Simulation summary

DFT-r2SCAN gives Nb on Zr's site next to Sc on Zr's site in monoclinic ZrO2 (P21/c) (in its lowest form at each charge) (remark: the pair may not be bound; its two charges lie on unlike sites or axes; not checked against measurements) a (2-/-) CTL above the VBM of 3.90 eV, a linear pressure coefficient of ε(-1/-2) − E_VBM of 25 meV/GPa and a pressure coefficient of the (-1/-2) transition level relative to the conduction band, as depth below the CBM of -24 meV/GPa.
DFT-r2SCAN gives O_i defect in amorphous In-Ga oxide, cation ratio In:Ga = 2:1 (at a site where it sits at charge 0 as a peroxide ion, one O bonded to In at 2.18, 2.23 and 2.26 Å, the other O to In at 2.17, 2.43 and 2.56 Å) (remark: a learned potential made the glass; not checked against measurements, and a related check on crystals missed; one site in one model) a (2-/0) CTL above the VBM of 0.74 eV.
r2SCAN+rVV10 with HSE06 band edges predicts that Rh_{Mo} in 2H-MoSe2 (remark: less sure for a partly filled d or f shell) has a (0/+) CTL above the VBM of 0.51 eV, a (0/+) CTL below the CBM of 0.88 eV, a (-/0) CTL above the VBM of 1.00 eV and a (-/0) CTL below the CBM of 0.39 eV.
DD-RSH-CAM predicts that Ta_{Zn} in zinc-blende ZnS (remark: spin-orbit coupling matters here, and is left out; less sure for a partly filled d or f shell) has a (2+/3+) CTL above the VBM of 0.96 eV, a (2+/3+) CTL below the CBM of 3.13 eV, a (+/2+) CTL above the VBM of 1.57 eV, a (+/2+) CTL below the CBM of 2.53 eV, a (0/+) CTL above the VBM of 3.39 eV and a (0/+) CTL below the CBM of 0.71 eV.
DD-RSH-CAM predicts that Cu_{Zr} in HfZrO4 (Cmmm) (remark: less sure for a partly filled d or f shell; this method missed its lab check) has a (0/+) CTL above the VBM of 1.62 eV, a (0/+) CTL below the CBM of 4.90 eV, a (2-/0) CTL above the VBM of 1.69 eV, a (2-/0) CTL below the CBM of 4.83 eV, a (3-/2-) CTL above the VBM of 5.58 eV and a (3-/2-) CTL below the CBM of 0.94 eV.
DFT-HSE06 predicts that Be on Ga's site next to a vacancy of As in zinc-blende GaAs (F-43m) (net spin 0 μB at charge 0 and 1 μB at charge -1, in a metastable form at charge 0) (remark: one charge is never the lowest (negative U)) has a (-/0) CTL above the VBM of 1.11 eV and a (-/0) CTL below the CBM of 0.24 eV.
r2SCAN with HSE06 band edges gives Cd_{C} in Si2CN4 (Aea2) (remark: an unsure finite-size correction; the host's gap may be too narrow) a (2+/3+) CTL above the VBM of 1.05 eV and a (2+/3+) CTL below the CBM of 4.72 eV.
DD-RSH-CAM predicts that Ru_{Zr} in zircon-type ZrSiO4 (remark: less sure for a partly filled d or f shell) has a (2-/-) CTL above the VBM of 5.31 eV and a (2-/-) CTL below the CBM of 2.69 eV.
DFT-HSE06 gives the (Ga_{Si}–Al_{Si}) defect complex in Si (μ_tot(q = 0) = 0 μB, μ_tot(q = -1) = 1 μB) a (-/0) CTL above the VBM of 0.49 eV and a (-/0) CTL below the CBM of 0.65 eV.
DD-r2SCAN gives Os_{Ge} in rutile GeO2 (lowest formation energy configuration for each q) (remark: the spin is unsure; not checked against measurements) a (0/+) CTL above the VBM of 2.28 eV, a linear pressure coefficient of ε(+1/0) − E_VBM of 0 meV/GPa and a pressure coefficient of the (+1/0) transition level relative to the conduction band, as depth below the CBM of 52 meV/GPa.
PBEsol on r2SCAN geometries predicts that one excess Sn atom in hydrogenated a-SiCN at 21 at.% H (mean over the most stable site of each cell) (remark: not checked against measurements; the glass is a bond-switching model; the guest binds to a flaw of the glass in some cells; this method may prefer other sites) has a (0/2+) CTL above the VBM of 1.00 eV.
DD-r2SCAN gives the (V_{O}–Y_{Hf}) defect complex in polar orthorhombic HfO2 (Pca21) (lowest formation energy configuration for each q) (remark: not checked against measurements) a (0/+) CTL above the VBM of 4.24 eV, a linear pressure coefficient of ε(+1/0) − E_VBM of -6 meV/GPa and a pressure coefficient of the (+1/0) transition level relative to the conduction band, as depth below the CBM of 17 meV/GPa.
r2SCAN with HSE06 band edges + a polaron self-interaction correction predicts that Au_{Mg} in MgZn3Se4 (P-43m) (ordered phase of the alloy) (remark: spin-orbit coupling matters here, and is left out; less sure for a partly filled d or f shell; may be too deep; the host's gap may be too narrow; this method missed its lab check) has a (-/0) CTL above the VBM of 1.20 eV and a (-/0) CTL below the CBM of 1.43 eV.
DD-r2SCAN predicts that the (V_{B}–C_{As}) defect complex in zinc-blende BAs (lowest formation energy configuration for each q) (remark: the spin is unsure; not checked against measurements) has a (2-/-) CTL above the VBM of 1.09 eV, a linear pressure coefficient of ε(-1/-2) − E_VBM of -2 meV/GPa and a pressure coefficient of the (-1/-2) transition level relative to the conduction band, as depth below the CBM of -4 meV/GPa.
DD-RSH-CAM gives Mn on Si's site in HfSiO4 (I41/amd) (remark: less sure for a partly filled d or f shell; the carriers may be the host's own; a charge may not be stable; this method missed its lab check) a (+/3+) CTL above the VBM of 0.69 eV and a (+/3+) CTL below the CBM of 8.21 eV.
DD-r2SCAN gives the (Li_{Zn}–Li_{Zn}) defect complex in ZnO (lowest formation energy configuration for each q) (remark: not checked against measurements) a (-/0) CTL above the VBM of 0.74 eV, a linear pressure coefficient of ε(0/-1) − E_VBM of -32 meV/GPa and a pressure coefficient of the (0/-1) transition level relative to the conduction band, as depth below the CBM of 47 meV/GPa.
DFT-r2SCAN gives Bi_{Y} in bixbyite Y2O3 (6-fold O-coordinated Y site, mean distance 2.28 Å, total magnetic moment 1 μB for q = -1 and 0 μB for q = -2, metastable configuration for q = -2) (remark: one charge is never the lowest (negative U); this method missed its lab check) a (2-/-) CTL above the VBM of 3.94 eV and a (2-/-) CTL below the CBM of 0.73 eV.
DFT-r2SCAN gives the (Y_{Al}–C_{N}) defect complex in AlN (lowest formation energy configuration for each q) (remark: its two charges lie on unlike sites or axes; not checked against measurements) a (0/3+) CTL above the VBM of 0.04 eV, a linear pressure coefficient of ε(+3/0) − E_VBM of -7 meV/GPa and a pressure coefficient of the (+3/0) transition level relative to the conduction band, as depth below the CBM of 49 meV/GPa.
DD-r2SCAN gives the (O_{i}–Sn_{In}) defect complex in bixbyite In2O3 (lowest formation energy configuration for each q) (remark: the pair may not be bound; not checked against measurements) a (+/2+) CTL above the VBM of 0.78 eV, a linear pressure coefficient of ε(+2/+1) − E_VBM of -18 meV/GPa and a pressure coefficient of the (+2/+1) transition level relative to the conduction band, as depth below the CBM of 53 meV/GPa.
DD-r2SCAN gives Ni on Ti's site in tetragonal SrTiO3 (I4/mcm) (net spin 0 μB at charge 0 and 1 μB at charge -1) (remark: one charge is never the lowest (negative U); depends on the cell's size; may include a distortion of the host itself) a (-/0) CTL above the VBM of 1.05 eV and a (-/0) CTL below the CBM of 2.71 eV.
DFT-HSE06 predicts that Si_{Al} in alpha-Al2O3 (R-3c) (μ_tot(q = -2) = 1 μB, μ_tot(q = -3) = 0 μB) has a (3-/2-) CTL above the VBM of 7.85 eV and a (3-/2-) CTL below the CBM of 0.27 eV.
DD-r2SCAN predicts that the (V_{Si}–Cl_{C}) defect complex in 4H-SiC (lowest formation energy configuration for each q) (remark: not checked against measurements) has a (-/0) CTL above the VBM of 2.13 eV, a linear pressure coefficient of ε(0/-1) − E_VBM of 1 meV/GPa and a pressure coefficient of the (0/-1) transition level relative to the conduction band, as depth below the CBM of 2 meV/GPa.
r2SCAN+rVV10 predicts that paired Co_W and O_Se substitutionals at adjacent sites in free-standing monolayer 2H-WSe2 (remark: such values missed their lab check) has a (2-/-) CTL above the VBM of 2.02 eV, a (2-/-) CTL below the CBM of -0.31 eV and a CTL (-1/-2) w.r.t. vacuum of -3.33 eV.
G0W0 from r2SCAN + r2SCAN+rVV10 relaxation energies predicts that Bi_{Mo} in rhombohedral MoS2 (remark: spin-orbit coupling matters here, and is left out; a charge may not be stable; not converged with the cell's size; not checked against measurements) has a (2-/-) CTL above the VBM of 1.13 eV.